{"compound": "vacant Si site near the interface between a pseudomorphic Si0.75Ge0.25 layer and its Si(001) substrate", "system": "2.1 Å into the Si0.75Ge0.25 from interface 1, at a site bonded to 4 Si, Fermi level at the VBM of Si0.75Ge0.25, against Si", "method": "HSE06", "remark": "one site in one model; not checked against measurements", "formation energy (charge -1) [eV]": 4.50, "formation energy (charge -2) [eV]": 5.13}
{"compound": "SiO2/Si3N4", "system": "Si atom (bonded to 4 N at 1.67 to 1.82 Å; 3.1 Å from the defect's centre; 6.9 Å into the amorphous Si3N4 from the interface) at an N vacancy (charge +1; 4.6 Å into the amorphous Si3N4 from the interface) in a stack", "method": "HSE06 ΔSCF", "remark": "atoms' shifts narrowly missed their lab check; one small model of the interface; the frozen core made Si's shifts 12% too large in test molecules; not converged with the cell's size", "core-level Si 2p binding-energy shift (relative to the same atom without the defect) [eV]": 0.03}
{"compound": "an isolated pair of neutral Si and Ta atoms", "system": "lowest electronic state found, spin-unrestricted", "method": "scalar-relativistic r2SCAN", "expectation value of S² (2 Å apart)": 1.36, "expectation value of S² (2.2 Å apart)": 3.80}
{"compound": "the gas-phase ion-pair formation e⁻ + Ga(SH) → Ga⁺ + SH⁻ + e⁻", "method": "r2SCAN-D4//ωB97X-D3(BJ)", "remark": "not checked against measurements", "thermochemical threshold energy at 0 K [eV]": 7.51}
{"compound": "the reaction CH3CH(CH3)N* → CH3C(CH3)N* + H* on Si-terminated CoSi2(111)", "method": "optB88-vdW//rev-vdW-DF2", "remark": "not checked against measurements", "reaction energy (each species adsorbed separately) [eV]": -0.49}
{"compound": "bixbyite In2O3", "system": "substitutional Cu impurity at the In site, most stable configuration of each charge state", "method": "HSEsol", "remark": "the supercell may bias an open shell's anisotropy; not checked against measurements", "slope of the formation energy with tensile biaxial strain in the (001) plane (charge 0) [meV/%]": 97, "slope of the formation energy with tensile strain under uniaxial stress along [110] (charge 0, minimum over orientations) [meV/%]": 25, "slope of the formation energy with tensile strain under uniaxial stress along [110] (charge 0, maximum over orientations) [meV/%]": 41}
{"compound": "additional N atom in a-WN", "system": "single structural model, most stable position, neighboring tungsten atoms at 1.99, 1.99, 2.07 and 2.23 Å, no zero-point correction", "method": "RPBE on rescaled r2SCAN geometries", "remark": "not checked against measurements; a learned potential made the glass", "solution energy at the most stable site (per atom, from N2 gas) [eV]": -0.09}
{"compound": "CuAl", "space_group": "C2/m, monoclinic", "system": "substitutional Si impurity at the Cu site, Wyckoff position 2a of Cu, monoclinic cell with β = 125°", "method": "PBEsol + defect scattering theory", "remark": "not checked against measurements", "residual resistivity in the dilute limit (averaged over directions) [μΩ cm per at.%]": 6.87}
{"compound": "reaction Ru(Cp)* → Ru(cyclo[CCHCHCHCH])* + H* on Ru/Si-terminated CsCl-type RuSi(110)", "method": "harmonic transition-state theory on RPBE//rev-vdW-DF2", "log10 of the forward rate constant in s⁻¹ (200 °C)": -4.9, "log10 of the forward rate constant in s⁻¹ (300 °C)": -1.9, "log10 of the forward rate constant in s⁻¹ (400 °C)": 0.2, "log10 of the backward rate constant in s⁻¹ (300 °C, per site at unit coverages)": 6.5}
{"compound": "wurtzite AlN", "space_group": "P63mc", "system": "interstitial Ti, in the growth that favours it most, with chemical potentials relative to the elements of -0.99 eV for Ti", "method": "r2SCAN with HSE06 band edges", "remark": "a lower state may be missing; not checked against measurements", "formation energy with Fermi level at valence band top (charge +2) [eV]": 1.13, "formation energy with Fermi level at valence band top (charge +1) [eV]": 4.87, "formation energy with Fermi level at valence band top (charge 0) [eV]": 9.78, "formation energy with Fermi level at valence band top (charge -1) [eV]": 15.48, "formation energy with Fermi level at valence band top (charge -2) [eV]": 21.84, "formation energy with Fermi level in mid gap [eV]": 6.73}
{"compound": "ZrCuGeAs", "space_group": "P4/nmm", "system": "r2SCAN structure", "method": "LAK + Boltzmann transport with a constant relaxation time", "remark": "the same calculation in r2SCAN missed its lab check on Hall coefficients for a constant mean free path; a component's sign depends on the scattering that is assumed; so anisotropic that a polycrystal's value can lie far from the mean", "ordinary weak-field Hall coefficient at 295 K (negative if electron-like) (field along a) [×10⁻¹⁰ m³/C]": -10.8, "ordinary weak-field Hall coefficient at 295 K (negative if electron-like) (field along c) [×10⁻¹⁰ m³/C]": 3.60, "ordinary weak-field Hall coefficient at 295 K (negative if electron-like) (averaged over directions) [×10⁻¹⁰ m³/C]": -6.03}
{"compound": "Ru(0001), with a quarter layer of O in hcp hollows (2×2)", "system": "C atom (bonded to 2 H, C and S) of intact adsorbed HexSH, coverage 0.99 per nm²", "method": "PBEsol ΔSCF on r2SCAN+rVV10 geometries", "remark": "its lab check passed, but had no case like this", "core-level C 1s binding energy (from the Fermi level, calibrated to one measured line) [eV]": 284.85}